First-principles data

We ran r2SCAN+U on LaMn2AuTe2O12 (P-1) and found that its computed minimum direct band gap is 0.92 eV.
When defect chalcopyrite CdIn2Te4 (I-4) is calculated with GLLB-SC, the computed minimum direct gap minus fundamental gap from GLLB-SC is 0.00 eV.
We ran HSE06 on MgWO4 (P-1) and found that its computed VBM–CBM gap is 6.38 eV. In experiments on MgWO4 (wolframite, P2/c), the band gap is 4.06 eV (direct, optical absorption).
When Y2AuIn (Fm-3m) is calculated with r2SCAN, the crystal density is 8.13 g/cc, the energy relative to competing phases is 70 meV atom⁻¹, the cohesion energy is 4.24 eV atom⁻¹ and the density of states at the Fermi level is 0.51 per eV per atom.
When MgZrInB3 (R-3m) is calculated with r2SCAN, the crystal density is 5.52 g/cc, the energy relative to competing phases is 47 meV atom⁻¹, the cohesion energy is 5.29 eV atom⁻¹ and the density of states at the Fermi level is 0.15 per eV per atom.
When Nb3AlC2 (P-3m1) is calculated with LDA, the E_form is -0.57 eV atom⁻¹.
We ran r2SCAN+U on Ti5O6 (Cc) and found that its G-modulus is 89 GPa and its E is 225 GPa.
We ran r2SCAN on Nd3AcCu4O12 (Im-3) (remark: the crystal is unstable) and found that its O2 release energy is -1.64 eV per molecule.
When InAsS3 (Cmc21) is calculated with vdW-DF-cx, the net spin moment is 0.00 μB/atom.
When the (101) surface of MgHgSi2P4 (I-4) is calculated with r2SCAN, the specific surface energy is 0.85 J/m^2.
When the (001) surface of W9S16 (Cmcm) (slab: large) is calculated with the study of adsorption in HSE06 (starting from r2SCAN+rVV10's structures), the CO adsorption energy (HSE06) is -0.55 eV.
When MgNiIr5CdB2 (P2/m) is calculated with r2SCAN, the volume is 13.0 Å³/atom.